DFT results

| Compound | Symmetry | Case | Method | E_form [eV per atom] | lab value |
|---|---|---|---|---|---|
| FeNiSi | F-43m | - | DFT (r2SCAN) | -0.17 | - |
| Y2IrSe5 | P-1 | no spin | r²SCAN+rVV10 | -1.29 | - |
| Ba3RhSe5 | P21 | - | DFT (r2SCAN) | -1.68 | - |
| BiSc3O6 | Pc | - | r²SCAN+rVV10 | -3.23 | - |
| SrN2 (strontium pernitride) | I4/mmm | - | DFT (r2SCAN) | -0.65 | - |
| Cu3Co4O7 | R3m | - | DFT (r2SCAN) | -1.08 | - |
| MnSi2Bi | P2/m | - | r²SCAN+rVV10 | -0.13 | - |
| GaP3N6 | Pna21 | - | r²SCAN+rVV10 | -0.58 | - |
| As (arsenic) | P-3m1 | - | r²SCAN+rVV10 | 0.01 | As (γ, yellow): formation enthalpy 3.53 kcal/mol (298 K, relative to α gray As) |
| Au2RuSe3 | P63/mmc | - | r²SCAN+rVV10 | 0.04 | - |
| Pd3Sc2S6 | I-43m | - | r²SCAN+rVV10 | -1.18 | - |
| SrCaMoTe4 | P2/m | - | r²SCAN+rVV10 | -1.21 | - |